Simulation summary

Within r²SCAN, Zr3NiAu2Al3 [P-62m] is found to have a NN Ni–Al separation of 2.57 Å, a NN Au–Al separation of 2.63 Å and a NN Zr–Ni separation of 2.68 Å. tetragonal Y3Se4 [I4/mmm] was studied in r2SCAN+rVV10, where its NN Y–Se separation equals 2.83 Å. orthorhombic NbMo6Cr [Amm2] was studied in r²SCAN, where its Mo–Mo nearest-neighbor distance equals 2.69 Å, its NN Mo–Cr separation equals 2.70 Å and its NN Nb–Mo separation equals 2.70 Å. Tl2CaCl4 [Pbca] was studied in r2SCAN+rVV10, where its NN Ca–Cl separation equals 2.70 Å and its NN Tl–Cl separation equals 3.10 Å. Within r²SCAN, tetragonal NiRuRh2 [P4/mmm] is found to have a NN Ni–Rh separation of 2.60 Å and a NN Ru–Rh separation of 2.65 Å. Within r²SCAN, tetragonal Sr2MgRhO6 [I4/m] is found to have a NN Rh–O separation of 1.91 Å, a NN Mg–O separation of 2.03 Å and a NN Sr–O separation of 2.61 Å. Nd6Pd13Zn4 [Im-3m] was studied in r²SCAN, where its NN Pd–Zn separation equals 2.63 Å and its NN Nd–Pd separation equals 2.91 Å. Within r²SCAN, rhombohedral BaCaAg17 [R3m] is found to have an Ag–Ag nearest-neighbor distance of 2.77 Å, a NN Ca–Ag separation of 3.34 Å and a NN Ba–Ag separation of 3.43 Å. orthorhombic Tl2CdInCl5 [Immm] was studied in r2SCAN+rVV10, where its NN Cd–Cl separation equals 2.51 Å, its NN Tl–Cl separation equals 3.12 Å and its NN In–Cl separation equals 3.60 Å. trigonal Ba3Mg2 [P-3m1] was studied in r²SCAN, where its NN Ba–Mg separation equals 3.61 Å. Within r2SCAN+rVV10, rhombohedral Ag2OsBr6 [R-3] is found to have a NN Os–Br separation of 2.49 Å and a NN Ag–Br separation of 2.76 Å. Within r²SCAN, SnSbF6 [Fm-3m] is found to have a NN Sn–F separation of 2.15 Å and a NN Sb–F separation of 2.18 Å. Within r²SCAN, Rb2KTiOF5 [I4mm] is found to have a NN Ti–O separation of 1.70 Å, a NN Ti–F separation of 1.93 Å, a NN K–F separation of 2.51 Å and a NN Rb–F separation of 3.06 Å. Within r²SCAN, monoclinic La3Ag2In4 [C2/m] is found to have a NN Ag–In separation of 2.84 Å, a NN La–In separation of 3.28 Å and a NN La–Ag separation of 3.33 Å. Within r²SCAN, triclinic Ag2Au3Sn2 [P-1] is found to have an Au–Au nearest-neighbor distance of 2.83 Å, an Ag–Ag nearest-neighbor distance of 2.85 Å and a NN Au–Sn separation of 2.85 Å. Within r²SCAN, rhombohedral Sc2AlCrS6 [R3] is found to have a NN Al–S separation of 2.39 Å, a NN Cr–S separation of 2.42 Å and a NN Sc–S separation of 2.54 Å. Within r²SCAN, orthorhombic Nb14RhPd [Cmmm] is found to have a NN Nb–Rh separation of 2.75 Å, a Nb–Nb nearest-neighbor distance of 2.77 Å and a NN Nb–Pd separation of 2.79 Å. Within r²SCAN, tetragonal ScHf2AuN [P4/mmm] is found to have a NN Sc–N separation of 2.18 Å, a NN Hf–N separation of 2.19 Å and a NN Hf–Au separation of 3.09 Å. Within r²SCAN, monoclinic Sr5Cr2N6 [C2/c] is found to have a NN Cr–N separation of 1.76 Å and a NN Sr–N separation of 2.52 Å. Within r²SCAN, orthorhombic YSc2Sn [Cmcm] is found to have a NN Sc–Sn separation of 3.09 Å and a NN Y–Sn separation of 3.20 Å. Within r²SCAN, tetragonal TiNbPdAl [P4mm] is found to have a NN Pd–Al separation of 2.60 Å, a NN Ti–Pd separation of 2.81 Å and a NN Nb–Al separation of 2.85 Å. Within r²SCAN, orthorhombic La3IrAu [Pnma] is found to have a NN La–Ir separation of 2.75 Å and a NN La–Au separation of 3.17 Å. Within r2SCAN+U, ZnFeP2O7 [P-1] is found to have a NN P–O separation of 1.50 Å, a NN Fe–O separation of 1.94 Å and a NN Zn–O separation of 1.97 Å. Within r²SCAN, Zr3Ti3Ge2Si [P-62m] is found to have a NN Ti–Si separation of 2.54 Å, a NN Ti–Ge separation of 2.73 Å and a NN Zr–Si separation of 2.85 Å.